Task: estimate the r2SCAN ΔSCF result for an In atom (with a share of the trapped electrons; neighbours O at 2.10, 2.11, 2.23 and 2.36 Å; nearest metal In at 2.70 Å; 1.76 Å from the defect) at an O vacancy (charge 0; the missing O was bonded to 2 In and 1 Zn; nearest metals In at 1.8 Å, In at 1.8 Å, Zn at 2.9 Å, Zn at 3.4 Å and Ga at 3.6 Å) in a-InGaZnO₄ (remark: not checked against measurements; a learned potential made the glass).
Answer: core-level In 3d binding-energy shift (relative to its element's mean in the defect-free film) -0.47 eV

Q: What does HSE06 give for interstitial platinum in quartz (SiO₂) [P3₂21] (net spin 0 μB at charge 0 and 1 μB at charge -1) (remark: one charge is never the lowest (negative U))?
A: The mass-weighted displacement ΔQ between the charge states (0/-1) is 10.51 amu^½ Å and the largest displacement of an atom between the charge states (0/-1) is 0.62 Å.